First-principles data

crystal	space group	case	method	remark	result	lab value
Ba2WInO6	Fm-3m	on the lattice of Ba2WAlO6	optPBE-vdW	-	compression modulus 257 GPa	-
monoclinic Sn4Mg4TeSSe6	Cm	using the Mg4Zn4TeSSe6 cell parameters	PBEsol	doubtful: the gap is so narrow that the bands may be inverted	directional harmonic mean hole mass ⟨1/m_h*⟩⁻¹ 0.618 m₀	-
MnO	Cm	at 2 GPa	N12	-	computed VBM–CBM gap 0.29 eV	MnO (Fm-3m) at ambient pressure: band gap 3.7 eV
Ag2NiAu9	C2/m	-	HSE06	-	density of states within about 0.4 eV of the Fermi energy 0.292 states/eV per atom	-
orthorhombic MnGe4	Fmmm	-	MVS	-	net magnetization 0.00 μB per atom	-
trigonal SnHfS2Se2	P-3m1	-	rev-vdW-DF2+SOC	-	computed VBM–CBM gap 0.00 eV	-
triclinic Pt14NbTa	P-1	-	r2SCAN	-	density of states within about 0.4 eV of the Fermi energy 0.752 states/eV per atom	-
tetragonal AlAg6Co	P4/mmm	-	PET-OMat-S (machine-learned potential)	not the ground state	G_VRH 27.38 GPa; polycrystalline Young's modulus (Hill) 75.03 GPa; elastic constant C11 120.3 GPa; elastic constant C12 81.00 GPa; elastic constant C13 88.12 GPa; elastic constant C33 109.8 GPa	-
trigonal AlIn5P3Sb3	P3m1	-	optPBE-vdW	-	G_VRH 22.86 GPa; polycrystalline Young's modulus (Hill) 58.76 GPa; elastic constant C11 79.35 GPa; elastic constant C12 31.08 GPa; elastic constant C13 24.72 GPa; elastic constant C33 90.74 GPa	-
tetragonal TiAgLaO4	P4/nmm	-	r2SCAN	-	computed direct band gap 2.254 eV	-
rhombohedral C5N4	R3c	-	PET-MAD-S 1.6+D3(BJ) (machine-learned potential)	-	volume per atom 15.8 Å^3/atom	-
orthorhombic PtPdMn4	Amm2	-	PBEsol	doubtful	net magnetization 0.07 μB per atom	-
PbSe2	Fm-3m	-	TM	-	volume per atom 28.7 Å^3/atom	-
rhombohedral In2AgAu2Pt	R3m	6 GPa	r2SCAN+SOC	-	computed VBM–CBM gap 0.00 eV	-
tetragonal Ni2ZrP2	I4/mmm	-	HSE06	-	computed VBM–CBM gap 0.00 eV	-
rock-salt SrS	-	-	r2SCAN	-	directional harmonic mean hole mass ⟨1/m_h*⟩⁻¹ 0.559 m₀	-